Calculated properties

crystal, system, method, remark, "base-10 logarithm of the reaction probability per incident gas molecule at 300 °C, if not blocked by the layer"
"loss of one Br atom from adsorbed MoO2Br2 to the Mo(321) surface, leaving MoO2Br* and Br*, at a NH precoverage of 12.6 per nm²", slab area 1.11 × 10⁻¹⁴ cm² per cell, harmonic transition-state theory on optB88-vdW//rev-vdW-DF2, "the same calculation in rev-vdW-DF2 missed its lab check on clean surfaces' barriers; may be too fast, as any rise to the separated fragments isn't counted", 0.0
"adsorbed SiH3N(CH3)2 splitting into adsorbed N(CH3)2 and adsorbed SiH3 on the Si-terminated (111) facet of CoSi2, precovered with 6.3 CH2CHCH2 nm⁻²", slab area 1.12 × 10⁻¹⁴ cm² per cell, harmonic transition-state theory on rev-vdW-DF2, "this method missed its lab check on clean surfaces' barriers; the barrier may be too high, as the path starts above the reactants' lowest state; the surface itself rearranges; the layer rearranges into a higher form than its reference, and a lower one may exist; the search may have missed a lower arrangement of the layer; the barrier may be too low, as DFT didn't follow the whole path; a lower path may have been missed; may be too fast, as any rise to the separated fragments isn't counted", -66.8
reaction Si2H6* → SiH3SiH2* + H* on Si-terminated MnP-type RhSi(011) (axes b < a < c) precovered with 4.4 PF3 per nm², slab area 1.58 × 10⁻¹⁴ cm² per cell, harmonic transition-state theory on r2SCAN+rVV10//rev-vdW-DF2, the same calculation in rev-vdW-DF2 missed its lab check on clean surfaces' barriers; any barrier to entering the layer is left out, -0.9
the reaction Si3H8* → SiH3SiH2SiH2* + H* on Si-terminated NiSi2(111) precovered with 7.8 CO per nm², 1.15 nm² cell, harmonic transition-state theory on RPBE//rev-vdW-DF2, "the layer has a lower arrangement that the search missed; the surface itself rearranges; counts from the reactant's rearranged layer; the top may be too high, as its layer is in a higher form than the reactant's; the layer is metastable; any barrier to entering the layer is left out", -19.9
scission of surface-bound Rh(CH2CHCH2)3 into surface-bound Rh(CH2CHCH2)2 and CH2CHCH2 on Rh(111) predosed with I to 3.8 atoms/nm², slab area 1.57 × 10⁻¹⁴ cm² per cell, harmonic transition-state theory on RPBE//rev-vdW-DF2, "any barrier to entering the layer is left out; only an estimate, as no saddle converged", -14.0
the reaction Ru(C6H6)(chd)* → Ru(C6H6)* + chd* on Ru(10-15) precovered with 5.9 CO per nm², "1.69 nm² cell, chd: 1,3-cyclohexadiene", harmonic transition-state theory on r2SCAN+rVV10//rev-vdW-DF2, "the same calculation in rev-vdW-DF2 missed its lab check on clean surfaces' barriers; the barrier may be too high, as the path starts above the reactants' lowest state; any barrier to entering the layer is left out; DFT didn't follow the whole path; may be too fast, as any rise to the separated fragments isn't counted", 0.0
dissociation of adsorbed CH3CH2OH into CH3CH2O* and H* on Ir(111) bearing 1.9 hexafluoroacetylacetonate per nm², "1.61 nm² cell, hfac: hexafluoroacetylacetonate", harmonic transition-state theory on r2SCAN+rVV10//rev-vdW-DF2, the same calculation in rev-vdW-DF2 missed its lab check on clean surfaces' barriers; any barrier to entering the layer is left out, -1.1
reaction SiH3N(CH3)2* → N(CH3)2* + SiH3* on Ni-terminated δ-Ni2Si(100) (axes b < a < c) precovered with 2.9 PF3 per nm², slab area 1.05 × 10⁻¹⁴ cm² per cell, harmonic transition-state theory on rev-vdW-DF2, "this method missed its lab check on clean surfaces' barriers; may be too fast, as any rise to the separated fragments isn't counted", 0.0